formula  space group  case  functional  remark  result
rocksalt silver chloride (001)  No. 225  thickness t = 21.8 Å  LDA  doubtful: it includes the strain energy of another functional's geometry  specific surface energy 0.3 J/m^2
geikielite (magnesium titanate)  No. 148  (0001)-oriented surface, thickness t = 9.2 Å  PBEsol  -  IP 6.0 eV
ordered Ta0.5Nb0.5Te4  No. 89  -  r2SCAN  doubtful: it includes the strain energy of another functional's geometry  ΔEf -0.3 eV/atom
GeBi2Te4  No. 160  nanosheet, thickness 1 layer  HSE06  doubtful: the step to a band edge, which was taken from another method's bands, may not hold here  conduction band minimum below the vacuum level 4.9 eV